First-principles data

At the Boltzmann equation in r²SCAN+rVV10 level, AgHg2InSe4 [Cm, #8] shows a mean width of the phonons, as a share of their frequency, at 300 K by the Boltzmann equation in r2SCAN of 11.90 %.
At the Boltzmann equation in r²SCAN level, BaCu2S2 [I4/mmm, #139] shows a mean width of the phonons, as a share of their frequency, at 300 K by the Boltzmann equation in r2SCAN of 12.89 %.
At the Boltzmann equation in r²SCAN+rVV10 level, MgHgSeS [P3m1, #156] shows a mean width of the phonons, as a share of their frequency, at 300 K by the Boltzmann equation in r2SCAN of 8.05 %.
According to Boltzmann equation in r²SCAN+rVV10, Tm2SnTe [R-3m, #166] (temperature: 300) has a mean width of the phonons, as a share of their frequency, at 300 K by the Boltzmann equation in r2SCAN of 0.65 % and a share of the lattice thermal conductivity that is tunnelling between modes at 300 K by the Boltzmann equation in r2SCAN of 0.64 %.
At the Boltzmann equation in r²SCAN+rVV10 level, ordered Mg0.25Hg0.75Se [P-43m, #215] shows a mean width of the phonons, as a share of their frequency, at 300 K by the Boltzmann equation in r2SCAN of 11.60 %.
At the Boltzmann equation in r²SCAN+rVV10 level, Sc2SeS2 [P-3m1, #164] shows a mean width of the phonons, as a share of their frequency, at 300 K by the Boltzmann equation in r2SCAN of 31.30 %.
According to Boltzmann equation in r²SCAN, Zn2SbI [I-42d, #122] has a mean width of the phonons, as a share of their frequency, at 300 K by the Boltzmann equation in r2SCAN of 9.89 %.
At the Boltzmann equation in r²SCAN level, BaMnTeO6 [P-31c, #163] (temperature: 300) shows a mean width of the phonons, as a share of their frequency, at 300 K by the Boltzmann equation in r2SCAN of 0.91 % and a share of the lattice thermal conductivity that is tunnelling between modes at 300 K by the Boltzmann equation in r2SCAN of 3.32 %.